Calculated properties

Task: estimate the r²SCAN+D3(BJ) result for ordered SrAg$_{2}$Sn$_{0.5}$Ge$_{1.5}$ (P$\bar{4}$m2).
Answer: density of states N(E) averaged over approximately E$_{F}$ ± 0.4 eV 0.388 states/eV per atom

Task: estimate the PBEsol result for L12 Fe$_{3}$Ga (Pm$\bar{3}$m).
Answer: density of states N(E) averaged over approximately E$_{F}$ ± 0.4 eV 0.685 states/eV per atom, spin polarization near E$_{F}$ -13.03 % and highest spin moment of any atom 2.342 μB
Measurements on Fe3Ga (Fm-3m) find an ordered moment of 2.18 μB (for Fe, 298 K, site D).

Q: What does PBEsol give for a neutral Cu-on-Ga antisite (8-fold site) in MgCu5Ga2 (P4/mmm) (32-atom cell)?
A: The density of states N(E) averaged over approximately E$_{F}$ ± 0.4 eV is 0.275 states/eV per atom.

Task: estimate the HISS result for In substituting for Ti in Ti2GaN (P63/mmc) (6.25% In) (remark: doubtful: the cell isn't fully relaxed).
Answer: density of states N(E) averaged over approximately E$_{F}$ ± 0.4 eV 0.304 states/eV per atom

Task: estimate the r2SCAN result for neutral antisite Zr on the Sc sublattice in ScZrSi (P4/nmm) (supercell size: 24 atoms).
Answer: density of states N(E) averaged over approximately E$_{F}$ ± 0.4 eV 0.724 states/eV per atom

Task: estimate the TM result for Y$_{2}$Co$_{3}$Ge (R$\bar{3}$m) (remark: doubtful: the cells may be in different spin or electronic states, so their differences needn't come from the stated change).
Answer: density of states N(E) averaged over approximately E$_{F}$ ± 0.4 eV 1.090 states/eV per atom

Task: estimate the SOGGA result for a neutral Ge vacancy in Ag3GeS4 (Pmn21) (32-atom cell).
Answer: density of states N(E) averaged over approximately E$_{F}$ ± 0.4 eV 0.462 states/eV per atom

Q: What does HSE06 give for Y$_{5}$AgZn$_{2}$ (Fmmm)?
A: The density of states N(E) averaged over approximately E$_{F}$ ± 0.4 eV is 0.829 states/eV per atom.

Q: What does r²SCAN+rVV10 give for neutral antisite Co on the Mo sublattice in TaMoCo$_{5}$Al (Amm2) (supercell size: 32 atoms) (remark: doubtful: the cells may be in different spin or electronic states, so their differences needn't come from the stated change)?
A: The density of states N(E) averaged over approximately E$_{F}$ ± 0.4 eV is 0.689 states/eV per atom, the spin polarization near E$_{F}$ is -13.56 % and the M$_{tot}$ per cell is 5.497 μB.

Task: estimate the optPBE-vdW result for La2Ir2Pt2P3 (I-4m2).
Answer: density of states N(E) averaged over approximately E$_{F}$ ± 0.4 eV 0.389 states/eV per atom

Q: What does r²SCAN+SOC give for a neutral vacancy on the Zn sublattice in ordered Mg$_{0.5}$Zn$_{0.5}$La$_{2}$ (P4/mmm) (supercell size: 24 atoms)?
A: The density of states N(E) averaged over approximately E$_{F}$ ± 0.4 eV is 1.203 states/eV per atom.

Task: estimate the LDA result for MoCr$_{2}$ (P6$_{3}$/mmc).
Answer: density of states N(E) averaged over approximately E$_{F}$ ± 0.4 eV 1.350 states/eV per atom

Task: estimate the r²SCAN+SOC result for CaCu$_{6}$As$_{2}$ (P4/mmm).
Answer: density of states N(E) averaged over approximately E$_{F}$ ± 0.4 eV 0.313 states/eV per atom

Task: estimate the PBEsol result for a neutral vacancy on the O sublattice (next to 1 Sn) in Ba$_{4}$SrSn$_{3}$O$_{12}$ (Im$\bar{3}$m) (supercell size: 40 atoms).
Answer: density of states N(E) averaged over approximately E$_{F}$ ± 0.4 eV 0.645 states/eV per atom

Q: What does HISS give for ZrTa$_{3}$W$_{8}$ (P3m1)?
A: The density of states N(E) averaged over approximately E$_{F}$ ± 0.4 eV is 0.415 states/eV per atom and the mixing enthalpy with respect to P63/mmc TaW$_{2}$ and P63/mmc ZrW$_{2}$ is -10.87 meV/atom.

Q: What does PBEsol+U give for a Hf-on-Co substitution in PdCoO$_{2}$ delafossite (1 in every 7 substituted)?
A: The density of states N(E) averaged over approximately E$_{F}$ ± 0.4 eV is 0.339 states/eV per atom.

Task: estimate the HSE06 result for a Ti-on-Al substitution in Co$_{2}$AlSi$_{2}$ (P$\bar{3}$m1) (1 in every 6 substituted).
Answer: density of states N(E) averaged over approximately E$_{F}$ ± 0.4 eV 0.233 states/eV per atom

Task: estimate the HSE06 result for Ti2CN (P-1).
Answer: density of states N(E) averaged over approximately E$_{F}$ ± 0.4 eV 0.248 states/eV per atom

Task: estimate the PBEsol result for a neutral vacancy on the In sublattice in ScZr$_{2}$InN (P4/mmm) (supercell size: 30 atoms).
Answer: density of states N(E) averaged over approximately E$_{F}$ ± 0.4 eV 0.624 states/eV per atom

Task: estimate the r2SCAN result for LaAgSi (Cmcm).
Answer: density of states N(E) averaged over approximately E$_{F}$ ± 0.4 eV 0.385 states/eV per atom, modulus of rigidity (Hill average) 47.12 GPa, E$_{VRH}$ 118.3 GPa, ν$_{H}$ 0.255, aggregate compressional wave velocity V$_{P}$ 4.721 km/s and transverse sound velocity v$_{t}$ of the polycrystalline aggregate 2.708 km/s

Task: estimate the r²SCAN+SOC result for a neutral interstitial Ne atom in Ag$_{2}$GaAl$_{6}$ (C2/m) (supercell size: 27 atoms).
Answer: density of states N(E) averaged over approximately E$_{F}$ ± 0.4 eV 0.315 states/eV per atom

Task: estimate the r2SCAN result for a neutral Ag-on-Sc antisite in La2ScAg (P4mm) (32-atom cell).
Answer: density of states N(E) averaged over approximately E$_{F}$ ± 0.4 eV 1.249 states/eV per atom

Task: estimate the mBEEF result for a neutral vacancy on the Zr sublattice in YZrSb (I4/mmm) (supercell size: 30 atoms).
Answer: density of states N(E) averaged over approximately E$_{F}$ ± 0.4 eV 0.919 states/eV per atom

Task: estimate the SOGGA result for a neutral vacancy on the Rh sublattice (site 2 of 3) in WRh$_{3}$ (C2/m) (supercell size: 32 atoms).
Answer: density of states N(E) averaged over approximately E$_{F}$ ± 0.4 eV 0.755 states/eV per atom

Q: What does r2SCAN give for a Sn-on-Ga substitution in ordered YZn$_{2}$Ga$_{0.5}$Al$_{1.5}$ (P$\bar{4}$m2) (1 in every 4 substituted)?
A: The density of states N(E) averaged over approximately E$_{F}$ ± 0.4 eV is 0.215 states/eV per atom.

Task: estimate the r2SCAN result for VPd$_{8}$ (I4/mmm).
Answer: density of states N(E) averaged over approximately E$_{F}$ ± 0.4 eV 0.997 states/eV per atom

Q: What does r2SCAN give for a neutral C vacancy (next to 4 Nb and 2 Ta) in TaNb4VC3 (P1) (36-atom cell) (remark: doubtful: the average over energy may be far from the value at the Fermi level itself, and can even change the other way)?
A: The density of states N(E) averaged over approximately E$_{F}$ ± 0.4 eV is 0.471 states/eV per atom.

Task: estimate the MS1 result for Zr$_{3}$O$_{2}$ (R$\bar{3}$c).
Answer: density of states N(E) averaged over approximately E$_{F}$ ± 0.4 eV 0.272 states/eV per atom

Q: What does optB88-vdW give for V substituting for Nb in Sr3Nb2O7 (I4/mmm) (1 in 4)?
A: The density of states N(E) averaged over approximately E$_{F}$ ± 0.4 eV is 0.229 states/eV per atom, the spin polarization near E$_{F}$ is 6.69 %, the M$_{tot}$ per cell is 2.466 μB and the highest spin moment of any atom is 1.823 μB.

Q: What does AM05 give for a neutral vacancy on the Ru sublattice (next to 2 Nb, 5 Ru and 6 Ta) in Ta$_{5}$NbRu$_{6}$ (C2/m) (supercell size: 24 atoms)?
A: The density of states N(E) averaged over approximately E$_{F}$ ± 0.4 eV is 0.669 states/eV per atom.

Q: What does r2SCAN give for a S-on-Se substitution in RbCo$_{2}$Se$_{2}$ (I4/mmm) (1 in every 10 substituted) (remark: doubtful: it relaxed to a cell whose proportions differ from the given one's by over 8%)?
A: The density of states N(E) averaged over approximately E$_{F}$ ± 0.4 eV is 0.397 states/eV per atom, the spin polarization near E$_{F}$ is -60.39 %, the M$_{tot}$ per cell is 24.98 μB and the highest spin moment of any atom is 2.248 μB.

Q: What does HSE06 give for a Mn-on-Ni substitution in NbNi$_{2}$Zn$_{3}$ (P4/mmm) (1 in every 8 substituted) (remark: doubtful: the cell isn't fully relaxed)?
A: The density of states N(E) averaged over approximately E$_{F}$ ± 0.4 eV is 0.301 states/eV per atom, the spin polarization near E$_{F}$ is 7.15 %, the M$_{tot}$ per cell is 7.982 μB and the highest spin moment of any atom is 4.312 μB.